Q: What does r²SCAN give for Sc₂CoGe₃ (Cm, no. 8)?
A: The free-carrier plasma frequency is 2.95 eV, the square root of the mean-square Fermi velocity is 3.43 ×10⁵ m/s, the ρ0 × λ is 20.3 ×10⁻¹⁶ Ω m², the lowest Drude plasma frequency is 2.40 eV, the largest principal plasma frequency is 3.24 eV and the resistivity–mean free path product along the best axis is 17.3 ×10⁻¹⁶ Ω m².

Task: estimate the r²SCAN result for V₂FeIr₉ (P4/mmm, no. 123).
Answer: free-carrier plasma frequency 3.84 eV, square root of the mean-square Fermi velocity 3.47 ×10⁵ m/s, ρ0 × λ 13.8 ×10⁻¹⁶ Ω m², lowest Drude plasma frequency 3.56 eV, largest principal plasma frequency 3.97 eV and resistivity–mean free path product along the best axis 12.4 ×10⁻¹⁶ Ω m²

Q: What does r²SCAN give for Ti₆WAl₅ (Cmmm, no. 65)?
A: The free-carrier plasma frequency is 2.79 eV, the square root of the mean-square Fermi velocity is 2.33 ×10⁵ m/s, the ρ0 × λ is 15.7 ×10⁻¹⁶ Ω m², the lowest Drude plasma frequency is 2.47 eV, the largest principal plasma frequency is 3.04 eV and the resistivity–mean free path product along the best axis is 13.1 ×10⁻¹⁶ Ω m².

Task: estimate the r²SCAN result for Ti₂Rh (Cmcm, no. 63).
Answer: free-carrier plasma frequency 3.82 eV, square root of the mean-square Fermi velocity 3.32 ×10⁵ m/s, ρ0 × λ 11.9 ×10⁻¹⁶ Ω m², lowest Drude plasma frequency 2.65 eV, largest principal plasma frequency 4.63 eV and resistivity–mean free path product along the best axis 8.24 ×10⁻¹⁶ Ω m²

Q: What does r²SCAN give for Ti₂RhGa₂ (P4/mbm, no. 127)?
A: The free-carrier plasma frequency is 2.83 eV, the square root of the mean-square Fermi velocity is 2.60 ×10⁵ m/s, the ρ0 × λ is 17.1 ×10⁻¹⁶ Ω m², the lowest Drude plasma frequency is 2.29 eV, the largest principal plasma frequency is 3.68 eV and the resistivity–mean free path product along the best axis is 11.7 ×10⁻¹⁶ Ω m².

Task: estimate the r²SCAN result for CaCu₄Al (Cmmm, no. 65).
Answer: free-carrier plasma frequency 6.78 eV, square root of the mean-square Fermi velocity 7.70 ×10⁵ m/s, ρ0 × λ 9.09 ×10⁻¹⁶ Ω m², lowest Drude plasma frequency 5.53 eV, largest principal plasma frequency 7.62 eV and resistivity–mean free path product along the best axis 7.35 ×10⁻¹⁶ Ω m²

Task: estimate the r²SCAN result for HfTaNiP (P21/m).
Answer: free-carrier plasma frequency 3.86 eV, square root of the mean-square Fermi velocity 3.64 ×10⁵ m/s, ρ0 × λ 13.0 ×10⁻¹⁶ Ω m², lowest Drude plasma frequency 2.65 eV, largest principal plasma frequency 5.28 eV and resistivity–mean free path product along the best axis 7.01 ×10⁻¹⁶ Ω m²

Q: What does r2SCAN+rVV10 give for K₈SrTe₆ (I4̄2m, no. 121)?
A: The free-carrier plasma frequency is 2.23 eV, the square root of the mean-square Fermi velocity is 4.21 ×10⁵ m/s, the ρ0 × λ is 112 ×10⁻¹⁶ Ω m², the lowest Drude plasma frequency is 0.34 eV, the largest principal plasma frequency is 3.83 eV and the resistivity–mean free path product along the best axis is 48.1 ×10⁻¹⁶ Ω m².

Task: estimate the r²SCAN result for Sc₆Ga₅Sb (Cmmm, no. 65).
Answer: free-carrier plasma frequency 4.23 eV, square root of the mean-square Fermi velocity 4.48 ×10⁵ m/s, ρ0 × λ 13.4 ×10⁻¹⁶ Ω m², lowest Drude plasma frequency 3.88 eV, largest principal plasma frequency 4.39 eV and resistivity–mean free path product along the best axis 12.2 ×10⁻¹⁶ Ω m²

Task: estimate the r²SCAN result for MgPdPt14 (P4/mmm).
Answer: free-carrier plasma frequency 5.44 eV, square root of the mean-square Fermi velocity 3.41 ×10⁵ m/s, ρ0 × λ 6.39 ×10⁻¹⁶ Ω m², lowest Drude plasma frequency 5.20 eV, largest principal plasma frequency 5.56 eV and resistivity–mean free path product along the best axis 6.27 ×10⁻¹⁶ Ω m²

Q: What does r²SCAN give for CaMgZn (Pbcm, no. 57)?
A: The free-carrier plasma frequency is 3.68 eV, the square root of the mean-square Fermi velocity is 5.21 ×10⁵ m/s, the ρ0 × λ is 20.3 ×10⁻¹⁶ Ω m², the lowest Drude plasma frequency is 3.36 eV, the largest principal plasma frequency is 4.19 eV and the resistivity–mean free path product along the best axis is 16.7 ×10⁻¹⁶ Ω m².

Task: estimate the r²SCAN result for Sc₃Ru₃Ge₂Si (P6̄2m, no. 189).
Answer: free-carrier plasma frequency 2.69 eV, square root of the mean-square Fermi velocity 4.19 ×10⁵ m/s, ρ0 × λ 31.5 ×10⁻¹⁶ Ω m², lowest Drude plasma frequency 0.70 eV, largest principal plasma frequency 4.55 eV and resistivity–mean free path product along the best axis 11.1 ×10⁻¹⁶ Ω m²